First-principles data

According to r2SCAN, Si<sub>0.5</sub>Y<sub>0.26</sub>Ba<sub>0.24</sub>O<sub>x</sub>N<sub>y</sub> glass (N/(N+O) = 0.14) (remark: a learned potential made the glass) has a static dielectric constant of 11.0.
According to r2SCAN with HSE06's shift, Ge<sub>30</sub>Sb<sub>37</sub>Se<sub>33</sub> glass (remark: a learned potential made the glass) has a refractive index at 1550 nm of 4.610.
According to r2SCAN+rVV10, Si<sub>0.91</sub>C<sub>0.09</sub> glass (mass density 2.317 g cm⁻³) (remark: a learned potential made the glass) has a Young's modulus of 122 GPa, a mean bond length of 2.294 Å, a formation energy of 0.296 eV/atom and a pressure of -1.8 GPa.
At the r2SCAN+rVV10 level, Zr<sub>0.8</sub>Mg<sub>0.12</sub>Sr<sub>0.08</sub>O<sub>x</sub>N<sub>y</sub> glass (N/(N+O) = 0.06) (remark: a learned potential made the glass) shows a density of 5.282 g/cm³, a Young's modulus of 131 GPa, a mean coordination of the cations of 6.33, a mean bond length of 2.175 Å and a formation energy of -3.44 eV/atom.
According to r2SCAN with HSE06's shift, Ge<sub>13</sub>Sb<sub>19</sub>Se<sub>40</sub>Te<sub>28</sub> glass (remark: a learned potential made the glass; this method failed a lab check: Tauc gap, between like materials) has a computed Tauc gap of 1.03 eV.
According to r2SCAN with HSE06's shift, amorphous In56Zn44 oxide (remark: a learned potential made the glass) has a refractive index at 633 nm of 2.162.
According to r2SCAN, Si glass (mass density 2.262 g cm⁻³) (remark: a learned potential made the glass) has a static dielectric constant of 14.7.
At the r2SCAN+rVV10 level, Ge<sub>13</sub>Si<sub>32</sub>Te<sub>55</sub> glass (remark: a learned potential made the glass) shows a density of 4.531 g/cm³, a Young's modulus of 25.8 GPa, a mean coordination of 2.88, a mean bond length of 2.538 Å and a formation energy of 0.0438 eV/atom.
At the r2SCAN with HSE06's shift level, amorphous Ti49Ba36Nb15 oxide (remark: a learned potential made the glass) shows a computed Tauc gap of 4.33 eV and a refractive index at 633 nm of 2.054.
According to r2SCAN with HSE06's shift, Si<sub>35</sub>Te<sub>65</sub> glass (remark: a learned potential made the glass) has a refractive index at 1550 nm of 2.967.
According to r2SCAN, Al<sub>0.63</sub>Mg<sub>0.21</sub>Zr<sub>0.16</sub>O<sub>1.475</sub> glass (remark: a learned potential made the glass) has a static dielectric constant of 12.3.
At the r2SCAN with HSE06's shift level, Ge<sub>15</sub>Sb<sub>18</sub>Se<sub>67</sub> glass (remark: a learned potential made the glass) shows a refractive index at 1550 nm of 2.784.